DFT results

cyclo-[C(C(C)(CH<sub>3</sub>))CHCC(C)CHCH] on Ru(10-11) | rev-vdW-DF2 (remark: this method missed its lab check) | formation energy relative to CH<sub>4</sub>(g) and H<sub>2</sub>(g): 8.49 eV
B1-phase Al<sub>0.67</sub>Sc<sub>0.33</sub>N with In occupying 8.33% of cation sites, zero stress, one Al<sub>28</sub>Sc<sub>16</sub>In<sub>4</sub>N<sub>48</sub> special quasirandom structure (SQS) | HSE06 on r²SCAN+rVV10 geometries (remark: not checked against measurements) | VBO vs. wurtzite phase, anion-site alignment: 0.93 eV | CBM relative to wurtzite CBM (aligned at the anions): -0.64 eV
reaction Co(Me-amd)2* → Co(Me-amd)* + Me-amd* on Si-terminated CoSi2(111), Me-amd: N,N'-dimethylacetamidinate | harmonic transition-state theory on optB88-vdW//rev-vdW-DF2 (remark: the same calculation in rev-vdW-DF2 missed its lab check on barriers; no saddle, as the path falls straight to the products) | log10 of the rate constant of the forward reaction in s⁻¹ at 200 °C: 10.8 | log10 of the rate constant of the forward reaction in s⁻¹ at 300 °C: 11.0 | log10 of the rate constant of the forward reaction in s⁻¹ at 400 °C: 11.1 | log10(k<sub>rev</sub>/s⁻¹) at 300 °C, per site at unit coverages: 2.1 | log10 of the reactive sticking coefficient at 300 °C: 0.0
TiN(111), with a full layer of O in the places of the next N, and H on one O in three, MoO2Br2 adsorbed, 0.93 nm² cell | rev-vdW-DF2//r²SCAN+rVV10 (remark: not checked against measurements; crowded by its periodic images; the adsorbed molecule is an ion) | molecular E<sub>ads</sub>, negative for exothermic adsorption: -0.99 eV
Mo(110)-(2×1)-O (θ = 1/2, 3-fold hollow sites), C atom (in C6H13S; bonded to 2 H, C and S) of reacted HexSH (split into C6H13S (on Mo) and H (on Mo)), adsorbed at an areal density of 0.89/nm² | RPBE ΔSCF on r²SCAN+rVV10 geometries (remark: its lab check passed, but had no case like this; other products may be lower) | C 1s core-level binding energy (CLBE, Fermi-level reference, aligned to one measured peak): 284.57 eV
gaseous CF2Br2, name: dibromodifluoromethane | r²SCAN-D4//ωB97X-D3(BJ) (remark: not checked against measurements) | EA_adiab: 1.47 eV | anion vertical detachment energy: 2.97 eV
hexagonal boron nitride, Vac<sub>B</sub>, at the measured lattice, charge -2, spin 1/2, about Cs symmetry, nucleus: B with 3 N at 1.43 to 1.45 Å, 3.78 Å from the atom with the most spin, mean of 2 alike | HSE06 (remark: in a test radical the isotropic part was over 25% off the all-electron value) | ¹¹B Fermi contact term A<sub>iso</sub>: 2.02 MHz | dipolar hyperfine coupling T of ¹¹B (A∥ = a<sub>iso</sub> + 2T): 0.53 MHz
bare Si(100) slab with p(2×2) dimer buckling, Si atom (bonded to 4 I) of intact adsorbed SiI4, adsorbed at an areal density of 0.85/nm² | r²SCAN ΔSCF on r²SCAN+rVV10 geometries (remark: its lab check passed, but had no case like this; at best metastable, as a reacted form is lower; less sure, as electrons probably drifted into a level that the hole pulls down) | E<sub>B</sub>(Si 2p3/2) (adsorbate-free surface E<sub>vac</sub> = 0, calibrated to one experimental line): 106.92 eV | Si 2p3/2 chemical shift referenced to the substrate's own Si 2p3/2 line: 2.67 eV | final-state relaxation term in BE(Si 2p3/2) − BE(substrate Si 2p3/2): -0.32 eV
reactant complex of the gas-phase reaction Hf(CH3O)(MeCp)2(CH3) + SiH3OH → Hf(OSiH3)(MeCp)2(CH3) + CH3OH, singlet; second reactant: a molecular model of a lone silanol, in its smallest model; surface modeled: silica | PBE0-D3(BJ)//ωB97X-D3(BJ) (remark: not checked against measurements) | 298 K enthalpy referenced to the isolated reactants: -38.5 kJ/mol
gaseous TiCp(OMe)2⁺, singlet, cation of: (cyclopentadienyl)dimethoxotitanium | ωB97X-D3(BJ) | q<sub>Hirshfeld</sub>(Ti): 0.72 e | Hirshfeld partial charge on the cyclopentadienyl (Cp) ligand: 0.32 e | Hirshfeld partial charge of each methoxide ligand: -0.02 e
Si at the coincidence interface of Cu(111) with N-terminated TiN(111), substituting on the most open Cu site, one solute atom per 0.66 nm², matched at 4:3 surface cells, rotated by 30°, TiN strained by -2.4% and -2.4% | r2SCAN (remark: not checked against measurements; an idealized interface, with no sites tried inside the TiN) | segregation energy relative to a substitutional site in bulk Cu (negative = favorable segregation): 0.08 eV
InP [F-43m], ordered alloy with S on 1 of 8 P sites, neutral In8P7S cell of symmetry F-43m | r2SCAN | average cell edge a reduced to the host unit cell: 5.942 angstrom | misfit volume per S solute atom with respect to the pure host: 7.5 Å^3
gaseous BH2N(C(CH3)(NCH(CH3)2))(CH(CH3)2), partial pressure 10 Pa in 100 Pa of N<sub>2</sub> | unimolecular rate theory on PBE0-D3(BJ) (remark: the same calculation in ωB97M-V missed its lab check on main-group rates; faster routes may be missing) | log10 of an upper bound on the summed rates of all one-step unimolecular decomposition channels in s⁻¹ at 100 °C: -17.5 | log10 of an upper bound on the summed rates of all one-step unimolecular decomposition channels in s⁻¹ at 200 °C: -9.9 | log10 of an upper bound on the summed rates of all one-step unimolecular decomposition channels in s⁻¹ at 300 °C: -4.9 | log10 of an upper bound on the summed rates of all one-step unimolecular decomposition channels in s⁻¹ at 400 °C: -1.4 | T at which k<sub>uni</sub>,max = 0.01 s⁻¹ (upper bound, all one-step unimolecular decomposition channels): 380 °C
wurtzite Al<sub>0.83</sub>Sc<sub>0.17</sub>N doped with 16.7% Lu on the cation sites, σ = 0, Al<sub>32</sub>Sc<sub>8</sub>Lu<sub>8</sub>N<sub>48</sub> SQS (one configuration), homogeneous P reversal, wurtzite → h-BN-like → inverted wurtzite | r2SCAN (remark: not checked against measurements) | energy barrier for polarization reversal: 136.5 meV per formula unit | ΔE between final and initial polarization states, E<sub>final</sub> − E<sub>initial</sub>, with dopants kept on their original sites: -6.9 meV per formula unit | ½ΔP on switching, c-axis component: 109.9 μC cm⁻²
gaseous TaEtCl2⁺, doublet, rearranged, cation of: dichloro(ethyl)tantalum | ωB97X-D3(BJ) | q<sub>Hirshfeld</sub>(Ta): 0.75 e | Hirshfeld (stockholder) charge of each Cl atom: 0.01 e | Hirshfeld spin population on the Ta atom: 0.89 | Hirshfeld spin population on each Cl atom: 0.01
H interstitial in amorphous InGaZnO<sub>4</sub>, 4-site average, 2 In and 1 Zn neighboring the hydroxyl O, E<sub>F</sub> = E<sub>C</sub>, ½H<sub>2</sub> reference | HSE06 (remark: a learned potential made the glass; not checked against measurements) | E<sub>f</sub> (q = +1): -0.61 eV
Co-doped Σ5 (210)[001] symmetric tilt grain boundary in fcc Ir, replacing Ir, 6.05 solute atoms per nm² | LDA | μ(Co solute): 1.05 μB
Pca2_1 HfO<sub>2</sub> (010) slab in vacuum (4 cation layers), polar axis [001], no adsorbates | one-shot HSE06 on r²SCAN+rVV10 orbitals and geometries (remark: not checked against measurements; it may have no barrier to the lower form; only metastable; the k-mesh can miss a band edge) | electron affinity from the bulk CBM, averaged over both surfaces: 2.33 eV
germanium (100) surface, initially bare with p(2×2) buckled dimers, with 6.3 × 10¹⁴ H atoms/cm² adsorbed, reaction 1/2 H2(g) → H(surface), surface unit cell of 1.28 nm² | rev-vdW-DF2//r²SCAN+rVV10 (remark: r2SCAN+rVV10 missed its lab check on metals) | mean differential reaction energy over the range from zero to this coverage: -0.44 eV | mean energy change of the reaction on going from 4.7 nm⁻² to this coverage: -0.47 eV
surface step cyclo[CH(SiI<sub>2</sub>)CHCHCHCH]* → cyclo[CH(SiI)CHCHCHCH]* + I* on the Ru/Si-terminated CsCl-type RuSi(110) surface | harmonic transition-state theory on r²SCAN+rVV10//rev-vdW-DF2 (remark: the same calculation in rev-vdW-DF2 missed its lab check on barriers) | log10 of the rate constant of the forward reaction in s⁻¹ at 200 °C: 10.1 | log10 of the rate constant of the forward reaction in s⁻¹ at 300 °C: 10.5 | log10 of the rate constant of the forward reaction in s⁻¹ at 400 °C: 10.8 | log10(k<sub>rev</sub>/s⁻¹) at 300 °C, per site at unit coverages: 7.0
bare cubic TaN(100), distorted, N atom (bonded to H and 2 Si, and to Ta of the surface) of intact adsorbed SiMe3(NHSiMe3), coverage 0.65 per nm² | PBEsol ΔSCF on r²SCAN+rVV10 geometries (remark: not checked against measurements; the thin slab distorts; the surface is metastable, as it has a lower form; the slab is probably too thin, so it may be 0.4 eV off; at best metastable, as a reacted form is lower; the hole is probably overscreened in this small cell) | core-level N 1s binding-energy shift (relative to N bonded to H and 2 Si in gaseous SiMe3(NHSiMe3), after adding the adsorbate-free surface's work function): 0.00 eV
gaseous B(SiH3), name: (silyl)boron | CCSD(T)//ωB97X-D3(BJ) (remark: not checked against measurements; spin-contaminated) | anion vertical detachment energy: 1.10 eV
amorphous In-Ga-Zn-O (In:Ga:Zn = 1:3:6), Zn atom (with a share of the trapped electrons; neighbours O at 1.95, 1.96 and 2.37 Å; nearest metal Zn at 2.58 Å; 3.72 Å from the defect) at an O vacancy holding one H (charge -1; as H on metal; the missing O was bonded to 2 Ga and 2 Zn; nearest metals Ga at 1.8 Å, Ga at 2.2 Å, Zn at 2.4 Å, Zn at 2.6 Å and Zn at 2.9 Å) | r2SCAN (remark: such values missed their lab check; a learned potential made the glass; metals trap two of the electrons, and in HSE06 such forms are almost never as stable as charge +1) | C_Q (e²qQ/h) of ⁶⁷Zn: 29.0 MHz | asymmetry parameter of the nuclear quadrupole interaction: 0.23
non-polar orthorhombic (Pbcn) Hf0.5Zr0.5O2 with Sc on 6.25% of the cation sites and F on 3.12% of the anion sites, stress-free, one quasi-random Hf15Zr15Sc2O62F2 cell | HSE06 on r²SCAN+rVV10 geometries (remark: not checked against measurements) | energy difference from the polar Pca2_1 phase, E − E(Pca2_1): 25.6 meV per formula unit
aqueous Si-C hydrolysis of low-k OSG (cluster model Si(CH<sub>3</sub>)<sub>2</sub>(OH)-CH<sub>3</sub>), 3 further explicit waters, in pure water, dissociative path | LC-ωPBE-D3(BJ)/SMD//B3LYP-D4 (remark: this method missed its lab check; no saddle was found, so a constrained structure stands in for it) | relative Gibbs energy of TS2 at 25 °C (forming Si–O bond, 3 H transfers, separated reactants = 0): 124.7 kJ/mol
an O vacancy in amorphous Ga-Zn oxide (Ga:Zn = 2:1), 168-atom sample no. 6 | HSE06 (relaxed in HSE06) + transition-state theory with r²SCAN prefactors (remark: a learned potential made the glass; not checked against measurements) | log₁₀(D / cm² s⁻¹) in charge state +2 at 100 °C: -16.9 | log₁₀(D / cm² s⁻¹) in charge state +2 at 200 °C: -13.7 | log₁₀(D / cm² s⁻¹) in charge state +2 at 300 °C: -11.6 | log₁₀(D / cm² s⁻¹) in charge state +2 at 400 °C: -10.1
Ga vacancy with extra H near the interface of a-HfO<sub>2</sub> deposited on a-InGa<sub>3</sub>Zn<sub>2</sub>O<sub>8</sub>, a-InGa<sub>3</sub>Zn<sub>2</sub>O<sub>8</sub> side of interface 1, d = 3.0 Å | HISS (remark: one site in one model; the defect moves or rebonds away from this site; includes a wider rearrangement of the stack; the passivant doesn't stay bonded at the defect; an unsure charge correction; not checked against measurements) | binding energy of H relative to a free H atom (positive if bound), Fermi level at the VBM of amorphous InGa<sub>3</sub>Zn<sub>2</sub>O<sub>8</sub>: 7.51 eV
neutral Y atom interacting with a neutral Bi atom in vacuum, most stable electronic state found, E = 0 for the dissociated atoms | scalar-relativistic ωB97M-V (remark: not checked against measurements) | interaction energy at a separation of 0.35 Å: 10899.7 eV | interaction energy at a separation of 0.4 Å: 7515.1 eV | interaction energy at a separation of 0.45 Å: 5270.8 eV | interaction energy at a separation of 0.5 Å: 3779.8 eV | interaction energy at a separation of 0.6 Å: 2091.9 eV | interaction energy at a separation of 0.7 Å: 1236.1 eV
amorphous In-Ga mixed oxide with a molar In-to-Ga ratio of 1:1, Ga atom (bonded to 5 O at 1.86 to 2.01 Å), quenched, defect-free, sample ID 2 | HSE06 on r²SCAN geometries (remark: such values missed their lab check; a learned potential made the glass) | C_Q (e²qQ/h) of ⁷¹Ga: 9.4 MHz
gas-phase dissociation TiCl4(NCMe)⁺ → TiCl3(NCMe) + Cl⁺, NCMe: acetonitrile | ωB97M-V//ωB97X-D3(BJ) (remark: not checked against measurements) | energy of dissociation at 0 K: 6.36 eV
ZnO (zinc oxide), (Cu<sub>Zn</sub>–Vac<sub>Zn</sub>) defect complex, charge 0, spin 3/2, about C1 symmetry, nucleus: Zn with 4 O at 1.94 to 2.01 Å, 4.57 Å from the atom with the most spin | HSE06 (remark: sensitive to the k-mesh) | quadrupole coupling constant of ⁶⁷Zn: 17.1 MHz | nuclear quadrupole coupling asymmetry η: 0.39 | spin density integrated over the atom's Voronoi cell: 0.005 electrons | integrated s spin density inside the atomic PAW sphere: -0.005 electrons | l = 1 component of the spin population in the atom's PAW sphere: -0.006 electrons | d-orbital spin population in the atom's PAW sphere: 0.016 electrons
amorphous In-Ga-Zn-O (In:Ga:Zn = 2:3:1), In atom (neighbours O at 2.09, 2.12, 2.18, 2.19 and 2.26 Å; nearest metal Ga at 3.09 Å; 4.0 Å from the defect) at an O vacancy (charge +1; the missing O was bonded to 1 In, 2 Ga and 1 Zn; nearest metals Ga at 1.8 Å, Ga at 2.3 Å, In at 2.3 Å, Zn at 2.8 Å and Ga at 3.4 Å) | HSE06 on r²SCAN geometries (remark: not checked against measurements; a learned potential made the glass; this method's Ga and In couplings were 30 to 70% too small in two measured radicals; the isotropic part lacks core polarization; this form is never the stable one in HSE06) | isotropic hyperfine parameter a for In-115: 45.6 MHz | smallest-magnitude principal value of the ¹¹⁵In hyperfine tensor: 45.1 MHz | intermediate-magnitude principal value of the ¹¹⁵In hyperfine tensor: 45.5 MHz | principal hyperfine parameter A<sub>ii</sub> of ¹¹⁵In (largest in magnitude): 46.2 MHz